Calculations on V6CN2 (P312) with PET-OMAD-S (machine-learned potential) yield a lowest optical phonon at the zone centre (negative if imaginary) of 170.2 cm⁻¹. With SevenNet-l3i5 (machine-learned potential), we obtain for Nb5Mo3 (P4/mmm) (ε_biax = +2% in the (100) plane) (remark: without LO-TO splitting) a top optical phonon of 186 cm⁻¹. With LDA, we obtain for Mn3Ga2Al (Cmmm) a net moment of 1.2 μB per atom. Calculations on B3AlP2Sb2 (P3m1) with HSE06 yield a transverse speed of sound in a polycrystal of 4.371 km/s and an elastic Debye temperature of 559.1 K. With LDA (VWN), we obtain for Fe3CoNi (Cmcm) a density of states within about 0.4 eV of the Fermi level of 1.247 states/eV per atom, a spin polarisation near the Fermi level of -29.10 % and a largest spin moment on one atom of 2.450 μB. With r2SCAN+SOC, we obtain for Ta3NbAsSb3 (Cm) (remark: doubtful: it includes the strain energy of another functional's geometry) an energy of formation of -0.2 eV per atom. Calculations on Ti2TaAl5 (Pmmm) with r²SCAN yield an elastic Debye temperature of 538.6 K. With PET-OMAD-S (machine-learned potential), we obtain for ZrGaCd2 (I4/mmm) (using the ZrGaTl2 cell parameters) a lowest optical phonon at the zone centre (negative if imaginary) of 53.83 cm⁻¹. Calculations on Hf4C3O (Cmmm) with GGA-PBEsol yield an elastic Debye temperature of 525.8 K. Calculations on Ni2In3Sn (Fmm2) with GGA-PBEsol yield a density of states within about 0.4 eV of the Fermi level of 0.488 states/eV per atom and a highest zone-centre vibration of the computed cell of 202.1 cm⁻¹. With LDA, we obtain for TiNbAlN (P-6m2) a calculated band gap of 0.0 eV. With r²SCAN, we obtain for InGaN2 (P3m1) (-3% uniaxial strain along [0001]) a volume of 13 Å³ per atom.